DFT results

PBE gives a (11-20)-oriented hexagonal InN surface (film 7.1 angstroms in thickness) an electron affinity (EA) of 4.8 eV. Experiment gives InN (P63mc) an electron affinity of 5.8 eV (approximate value).
PBEsol gives a (11-20)-oriented Hg2STe surface [#160] (film 6.6 angstroms in thickness) an electron affinity (EA) of 4.5 eV.
revPBE+D3(BJ) gives Mg3Zn2HgO6 [C2] a hole effective mass (harmonic mean over directions) of 0.700 mₑ.
LDA gives a sheet of Ga4N3Cl3 [#8] (1-layer) (remark: doubtful: it includes the strain energy of another functional's geometry) a formation energy from the elements of -0.7 eV/atom.
rSCAN predicts that a (110)-oriented zincblende AlP surface [#216] (film 9.7 angstroms in thickness) has an ionization energy of 6.1 eV.
PW91 gives a neutral P vacancy (next to 2 Al and 2 Ga) in GaAl3P3As [Cm] (under -1% of biaxial strain in the (001) plane (on the ordered crystal's own axes), 32-atom cell) (remark: doubtful) a net spin magnetic moment per cell of 0.190 μ_B and a largest atomic spin magnetic moment of 0.019 μ_B.
LAK gives BaPCl [#9] (remark: doubtful) an electron band mass of 0.51 mₑ.
PBEsol predicts that the (11-20) surface of Cd5SeTe4 [R3m] (6.8 Å film) has an ionization energy of 5.3 eV.
optB88-vdW gives a (11-20) film of NbSiC2 (about 8 Å thick, with Ti for the outermost Nb) a calculated band gap Eg of 0.0 eV.
rev-vdW-DF2 gives a Zn dopant on an Al site (next to 6 Al, 3 Ta and 3 Ti) in Ti5TaAl2C4 [#156] (x_Zn = 25%) a DOS near EF (about ±0.4 eV) of 0.345 states/eV per atom.
PBEsol predicts that a (010)-oriented Sb4S3Te3 surface [#8] (film 8.2 angstroms in thickness) has a specific surface energy of 0.3 J/m^2.
PET-MAD-S 1.6 (machine-learned potential) gives a (001)-oriented Cs2Te surface [#62] (film 11.4 angstroms in thickness) a specific surface energy of 0.2 J/m^2.